{"compound": "La3Pt3Ga8", "space_group": "#12", "method": "r2SCAN", "intraband plasma frequency [eV]": 3.02, "vF,rms [×10⁵ m/s]": 4.22, "resistivity–mean free path product (ρλ) [×10⁻¹⁶ Ω m²]": 24.9, "plasma frequency along the direction where it is lowest [eV]": 2.29, "maximum plasma energy ħω_p [eV]": 3.88, "ρλ product along the best axis [×10⁻¹⁶ Ω m²]": 14.3}
{"compound": "Sr2Pd6As5", "space_group": "#139", "method": "r2SCAN", "optical absorption per unit volume of a small spherical particle in water between 400 and 700 nm [μm²/μm³]": 22, "optical absorption per unit volume of a small spherical particle in water between 700 and 1350 nm [μm²/μm³]": 9.1}